First-principles data

1. barium iron lead oxide Ba2FePbO6 in Fm-3m, at a pressure of 9 GPa: PBEsol+U (remark: not the ground state) volume 13.0 Å³ per atom
2. LuIrAl in P-62m: HSE06 density of states within about 0.2 eV of the Fermi level 0.452 states/eV per atom